First-principles data

DFT-PBEsol gives the (111) surface of cubic Ag$_{2}$O (Pn$\bar{3}$m) (5.4 Å slab) an electron affinity (EA) of 4.66 eV.
PET-OMAD-S (machine-learned potential) gives the (100) surface of marcasite-type RuSb$_{2}$ (9.0 Å slab) a surface energy γ of 1.74 J/m^2.
DFT (LDA) gives trigonal Ge$_{2}$Si (P3m1) a calculated maximum gap around the Fermi energy of 0.434 eV and a calculated occupied-unoccupied gap of 0.434 eV.
EAM (force field) predicts that the (010) surface of orthorhombic Ta$_{2}$W$_{3}$ intermetallic (Fmmm) (4.6 Å slab) has a surface energy γ of 2.29 J/m^2.
DFT (LDA) gives the (110) surface of rock salt NiO (4.3 Å slab) (remark: doubtful) an average DOS within approximately ±0.2 eV of the Fermi level of 0.600 states/eV per atom.
DFT-PBEsol gives a Ga-for-Si substitution (Ga$_{\mathrm{Si}}$) (site 2 of 2) in rhombohedral Si$_{4}$Ge$_{3}$C (R3m) (doped at 1 in 16, biaxially strained by +3% in the (111) plane) a cell parameter a of 7.624 Å, a cell parameter along the c axis of 9.028 Å, an avg. dopant–NN distance of 2.148 Å and an atomic volume change ΔΩ/Ω$_{0}$ of 0.506 %.
DFT-PBEsol predicts that an As-for-Ge substitution (As$_{\mathrm{Ge}}$) in wurtzite SiGe (1 out of 18) has a calculated occupied-unoccupied gap of 0.000 eV.
HSE06@PBE gives the (100) surface of tetragonal In$_{2}$AlSb$_{3}$ (indium aluminum antimonide) (I$\bar{4}$m2) (4.6 Å slab) an ionization energy of 5.16 eV.
DFT (LDA) gives a (001) film of YSb (about 9 Å thick, with La for the outermost Y) a calculated band gap E$_{g}$ of 0.00 eV.
DFT-PBEsol predicts that Sn substituting for Al in GaAlO3 (R3c) (1 in 8) (remark: doubtful) has a ΔE$_{sub}$ of 6.40 eV.
DFT-PBEsol predicts that a Sb-for-Te substitution (Sb$_{\mathrm{Te}}$) (next to 3 Cd and 1 Mn) in orthorhombic Cd$_{3}$MnTe$_{4}$ (cadmium manganese telluride) (Pmm2) (1 out of 16) has a M$_{tot}$ per cell of 0.998 μ_B and a maximum atom-resolved spin moment of 4.093 μ_B.
DFT-PBE predicts that the (100) surface of monoclinic ScAlN$_{2}$ (scandium aluminum nitride) (C2/m) (13.1 Å slab) has an ionization energy of 4.05 eV.
DFT (LDA) predicts that a film with its surfaces parallel to the (0001) planes of TaMo$_{4}$ intermetallic (t$_{film}$ ≈ 14 Å, surface ∥ parent {111}_cubic) has an average DOS within approximately ±0.2 eV of the Fermi level of 0.730 states/eV per atom.
DFT-PBEsol gives the (11-20) surface of WC-type MoN (P-6m2) (4.3 Å film) an E$_{vac}$ − E$_{F}$ of 4.01 eV. Measurements on MoN (phase not stated) find a work function of 5.33 eV (capacitor top electrode material).
DFT-PBEsol gives the (100) surface of tetragonal In$_{2}$Te$_{5}$ (indium telluride) (I4/m) (4.0 Å slab) an E$_{vac}$ − E$_{F}$ of 5.56 eV.
DFT-PBE gives the (110) surface of chalcopyrite CuInS$_{2}$ (I$\bar{4}$2d) (3.9 Å slab) an average nearest-neighbor distance of 2.322 Å, a z$_{max}$ − z$_{min}$ of the slab's atomic positions of 2.512 Å and a minimum interatomic distance of 2.223 Å.